Computed values

Task: estimate the DFT-r2SCAN result for a neutral Sc-site vacancy in YScO2 in R-3m (28-atom simulation cell) (remark: doubtful: the moment doesn't fit the electron count, so bands are partly filled on this k-mesh).
Answer: total magnetization of the cell 0.556 Bohr magnetons and largest single-site spin moment (m_max) 0.018 Bohr magnetons

Task: estimate the Hartree-Fock result for a Ta-for-Sn substitution in chalcopyrite ZnSnSb2 (sublattice concentration 1/8).
Answer: total magnetization of the cell 1 Bohr magnetons and largest single-site spin moment (m_max) 0.895 Bohr magnetons

Task: estimate the HSE12s result for I substituting for Se (next to 3 Mn and 1 Ti) in Mn2TiSe4 in P1 (1 in 20) (remark: doubtful).
Answer: total magnetization of the cell 49 Bohr magnetons and largest single-site spin moment (m_max) 4.569 Bohr magnetons

Task: estimate the DFT-r2SCAN result for an Ir-for-Sr substitution in tetragonal perovskite SrHfO3 (sublattice concentration 1/6).
Answer: total magnetization of the cell 3.001 Bohr magnetons and largest single-site spin moment (m_max) 2.430 Bohr magnetons